First-principles data

ordered In0.5Ga0.5S in P4/mmm | SevenNet-l3i5 (machine-learned potential) | elastic constant C44: 17.50 GPa | Poisson's ratio (Hill average): 0.330 | longitudinal speed of sound in a polycrystal: 4.209 km/s | transverse speed of sound in a polycrystal: 2.121 km/s | elastic Debye temperature: 257.6 K
HgZnSSe in R3m, biaxially strained by +3% in the (0001) plane | PBEsol | strain normal to the (0001) plane: -2.308 %
GeSi2N4 in P21/m, uniaxial strain ∥ [001]: -0.5% | SevenNet-0 (machine-learned potential) | volume: 11.2 Å³ per atom
η-Cu2In | PBEsol | formation energy: 0.07 eV per atom; vs measured: formation enthalpy = -24 kJ/mol (η)
CaRu2SnO6 in R32 | revTPSS (remark: doubtful: it includes the strain energy of another functional's geometry) | formation energy: -1.37 eV per atom
PdFe in Pm-3m, using the CoFe cell parameters | PBE | density of states within about 0.2 eV of the Fermi level: 1.267 states/eV per atom | mean Fermi velocity: 3.124 10⁵ m/s | spin polarisation near the Fermi level: -83.42 % | largest spin moment on one atom: 2.813 μB | Drude plasma energy (mean over directions): 6.960 eV | resistivity times mean free path, ρλ (mean over directions): 5.067 10⁻¹⁶ Ω m²; vs measured: unstrained PdFe (CuAu (L1_0) type, ordered, P4/mmm): ordered moment = 2.9 μB (for Fe, extrapolated to 0 K, neutron diffraction and magnetization)
sulvanite Cu3NbS4 | PET-MAD-S 1.6 (machine-learned potential) | longitudinal speed of sound in a polycrystal: 4.299 km/s | transverse speed of sound in a polycrystal: 2.555 km/s | elastic Debye temperature: 306.4 K
ZrSnSe4, ultrathin sheet, +1.2% in-plane uniaxial strain perpendicular to the shortest lattice vector | RPBE | work function: 5.87 eV
VAsCl, ultrathin sheet | HSEsol | largest spin moment on one atom: 1.293 μB
ordered W0.5Mo0.5Te2 in P-6m2, biaxially strained by +2% in the (0001) plane | SCAN | electron effective mass: 0.74 electron masses
CuAu2AgSn4 in P2/m | SevenNet-l3i5 (machine-learned potential) (remark: without LO-TO splitting) | highest zone-center phonon: 162 cm⁻¹
TiGeSi4N8 in I-4 | GFN1-xTB (tight binding) | calculated band gap: 1.36 eV